Simulation summary

| Compound | System | Functional | Remark | Result |
|---|---|---|---|---|
| amorphous SiO<sub>2</sub> with 4.1×10¹⁴ OH/cm² | reaction O-[C3H9Si]* + Ru(EtCp)(NC4H4) → O-Ru(NC4H4)* + [C3H9Si]EtCp (Ru(EtCp)(NC4H4) = (ethylcyclopentadienyl)(pyrrolyl)ruthenium) at a full inhibitor layer of (dimethylamino)trimethylsilane (bound by SiMe3(NMe2) + H* → SiC3H9* + C2H7N; 2.8 per nm²), 1.45 nm² supercell, gas pressure 10 Pa | transition-state theory on r²SCAN+rVV10 | not checked against measurements; from a constrained structure, not a true saddle; one patch of a glass that a learned potential made; the slab has a lower form; with estimated vibrations | log10 of the prefactor of the reaction from the adsorbed state in s⁻¹ (250 °C) 12.1; log10 of the rate constant of the reaction from the adsorbed state in s⁻¹ (250 °C) -31.3 |
| amorphous HfO<sub>2</sub> with 6.7×10¹⁴ OH/cm² | reaction O-H* + ZrCl4 → O-ZrCl3* + HCl at a full inhibitor layer of butanethiol (bound by BuSH + OH* → C4H9S* + H2O; 3.3 per nm²), less one molecule per cell,, 1.19 nm² supercell, gas pressure 10 Pa | transition-state theory on HSE06-D3(BJ)//r²SCAN+rVV10 | not checked against measurements; an unconfirmed saddle; one patch of a glass that a learned potential made; the separated products may be too high; with estimated vibrations | log10 of the net rate per site in s⁻¹, ignoring competing reactions (150 °C) 0.3; log10 of the net rate per site in s⁻¹, ignoring competing reactions (250 °C) 2.9; log10 of the net rate per site in s⁻¹, ignoring competing reactions (350 °C) 4.0 |
| bare Cu(111) surface | reaction Hf(MeCp)2Me2 → C14H19Hf* + H* (by C-H scission; Hf(MeCp)2Me2 = dimethylbis(methylcyclopentadienyl)hafnium) at a full inhibitor layer of butanethiol (bound by BuSH → C4H9S* + ½ H2; 6.1 per nm²), less one molecule per cell,, 1.48 nm² supercell | r²SCAN+rVV10 | an unconfirmed saddle | Bader charge of the reacting C atom at the transition state -0.07 e; Bader charge of the reacting H atom at the transition state -0.21 e |
| bare TiN(100) slab | reaction C2H5* + H2 → C2H6 + H* at a full inhibitor layer of iodoethane (bound by EtI → C2H5* + I*; 1.7 per nm²), 1.78 nm² supercell, gas pressure 10 Pa | transition-state theory on r²SCAN+rVV10 | this method missed its lab check on layers' densities and losses | log10 of the rate constant of desorption of the gaseous product in s⁻¹ (250 °C) 10.9; log10 of the reaction probability per collision (250 °C) -7.4 |
| Ru(0001), with a quarter layer of O in hcp hollows (2×2) | reaction MoCl5 → MoCl4* + Cl* at a full inhibitor layer of (dimethylamino)trimethylsilane (bound by SiMe3(NMe2) → SiC3H9* + C2H6N*; 1.1 per nm²), less one molecule per cell,, 1.76 nm² cell | rev-vdW-DF2//r²SCAN+rVV10 | not checked against measurements; an unconfirmed saddle; other bonds change too | transition-state energy (relative to the separated reactants) -3.58 eV; activation barrier (from the adsorbed state) 0.34 eV; shift of the transition-state energy by the inhibitor (inhibited less uninhibited surface, each at its best site) -0.10 eV |
| bare Mo(110) surface | reaction [C8H17O3P]H* + MoO2Cl2 → [C8H17O3P]MoOCl2(OH)* at a full inhibitor layer of octylphosphonic acid (bound by OctPO3H2 → PC8H18O3* + ½ H2; 5.9 per nm²), less one molecule per cell,, 1.54 nm² supercell, gas pressure 10 Pa | transition-state theory on optB88-vdW//r²SCAN+rVV10 | not checked against measurements; an unconfirmed saddle; other bonds change too; the reference layer relaxed to a lower form; with estimated vibrations | log10 of the rate constant of the reaction from the adsorbed state in s⁻¹ (400 °C) 3.4 |
| bare W(110) surface | reaction C5H7N2* + H2 → IMe + H* at a full inhibitor layer of 1,3-dimethylimidazol-2-ylidene (bound by IMe → C5H7N2* + ½ H2; 3.4 per nm²), 1.48 nm² supercell, gas pressure 10 Pa | transition-state theory on rev-vdW-DF2//r²SCAN+rVV10 | r2SCAN+rVV10 missed its lab check on layers' densities and losses; the loss may only thin the layer; the saddle may be that of another motion | log10 of the net rate per site in s⁻¹, ignoring competing reactions (150 °C) -9.8; log10 of the net rate per site in s⁻¹, ignoring competing reactions (250 °C) -6.3; log10 of the net rate per site in s⁻¹, ignoring competing reactions (350 °C) -3.9; log10 of the net rate per site in s⁻¹, ignoring competing reactions (450 °C) -2.2 |
| amorphous MoO<sub>3</sub> with an OH density of 4.1 nm⁻², as a model of native Mo oxide | tetrakis(dimethylamido)hafnium adsorbed on a full inhibitor layer of butylphosphonic acid (bound by BuPO3H2 + OH* → PC4H10O3* + H2O; 3.4 per nm²), 1.46 nm² supercell | HSE06-D3(BJ)//r²SCAN+rVV10 | not checked against measurements; includes a rearrangement of the surface; its electronic state is in doubt; one patch of a glass that a learned potential made | molecular adsorption energy (negative if bound) -1.19 eV |